Calculated properties

Pt2CuIn (I4/mmm, No. 139) by MS0 -> density of states within about 0.2 eV of the Fermi energy 0.277 states/eV per atom, average vF 9.539 10⁵ m/s
lanthanum indium oxide (P21/m, No. 11), neutral point defect V_O (site 1 of 3), 30-atom host supercell, chemical potentials taken from the elemental phases by GGA-PBEsol -> defect formation enthalpy ΔHf 3.66 eV
(100)-oriented Pd2Ni surface (I4/mmm, No. 139), 5.4 Å thick by SevenNet-0 (machine-learned potential) -> surface energy per unit area 1.48 J m-2
TaTi3Cu3 (P6mm) by PET-OMAD-S (machine-learned potential) -> mean atomic volume 14.3 Å³ per atom
TaNbC (P3m1, No. 156), vanadium on the Nb site, 25% V substitution by r²SCAN -> density of states within about 0.4 eV of the Fermi energy 0.340 states/eV per atom
(11-20)-oriented SrCa3Cu4 surface (P3m1, No. 156), 6.2 Å thick by HISS (remark: doubtful) -> density of states within about 0.2 eV of the Fermi energy 0.549 states/eV per atom
Y5N (R-3m, No. 166) by r²SCAN -> mean atomic volume 26.9 Å³ per atom
BaInAuGe2 (I4mm), Bi substituting for Ge, 1 in 10 by HSE (remark: doubtful: it includes the strain energy of another functional's geometry) -> substitution energy -0.08 eV
(010)-oriented SrLaAgSe3 surface (P21/m, No. 11), 8.5 Å thick by GGA-PBEsol -> mean NN distance 2.760 Å, vertical distance between the film's topmost and bottommost nuclei 7.295 Å, smallest interatomic separation 2.572 Å
wurtzite zinc(II) selenide (P63mc, No. 186), point defect Ru_Zn, sublattice concentration 1/18 by r2SCAN+rVV10 (remark: doubtful: a missing or small moment may come from starting with too little spin, or none) -> cell spin magnetic moment 2 μ_B, maximum site-projected spin moment 1.401 μ_B
In3Ga3N5As (Cm, No. 8) by PET-OMat-S (machine-learned potential) -> heat of formation 0.01 eV per atom
MgVI4, neutral point defect I_V in a sheet, 36-atom host supercell by r²SCAN -> ionization potential 5.42 eV
GaGeSb (R-3m, No. 166), neutral point defect Ga_Sb, 24-atom host supercell by HSE -> density of states within about 0.4 eV of the Fermi energy 0.176 states/eV per atom
Pt2S3Se (P3m1, No. 156), neutral point defect Se_S (site 3 of 6), 36-atom host supercell, chemical potentials taken from the elemental phases by HSE06+D3(BJ) (remark: doubtful: it includes the strain energy of another functional's geometry) -> defect formation enthalpy ΔHf 0.04 eV
SnPtSe4 (C2/m, No. 12), freestanding sheet, number of layers: 1 by MS2 -> hole effective mass (harmonic mean over directions) 0.437 m₀
(110)-oriented Fe5Al4Si surface (P4/mmm, No. 123), 4.0 Å thick by GGA-PBEsol -> near-EF spin polarization -50.87 %, maximum site-projected spin moment 2.054 μ_B
RbLiHgF6 (P312), (11-20) surface, 8.1 Å film by GGA-PBEsol (remark: doubtful: the smearing may have much effect on the result) -> conduction band minimum below the vacuum level 7.50 eV
(001)-oriented Na2Li2IrO4 surface (C2/m, No. 12), 12.0 Å thick by GGA-PBEsol -> surface energy per unit area 0.41 J m-2
Ga7AlP8 (Pm, No. 6), neutral point defect H_i, 32-atom host supercell by DFT-LDA (remark: doubtful) -> cell spin magnetic moment 0.353 μ_B, maximum site-projected spin moment 0.100 μ_B
BaCa3Al8 (R3m, No. 160), neutral point defect Ba_Ca (next to 12 Al, 3 Ba and 1 Ca), 48-atom host supercell by mBEEF -> density of states within about 0.4 eV of the Fermi energy 0.484 states/eV per atom
PrSF (P4/nmm, No. 129), point defect O_F, 12.5% O substitution by DFT-LDA -> cell spin magnetic moment 15 μ_B, maximum site-projected spin moment 1.896 μ_B
HfSeTe (P3m1, No. 156), point defect Bi_Se (site 1 of 4), sublattice concentration 1/16 by r²SCAN -> density of states within about 0.4 eV of the Fermi energy 0.198 states/eV per atom
(001)-oriented Fe3Si4 surface (C2/m, No. 12), 4.4 Å thick by r²SCAN -> magnetization M 0.67 μ_B/atom
In2Cu2Hf2SeS5 (Pm) by r²SCAN -> hole effective mass (harmonic mean over directions) 0.463 m₀, mixing energy relative to InCuHfSe3 and InCuHfS3 in the P21/m structure 7.339 meV/atom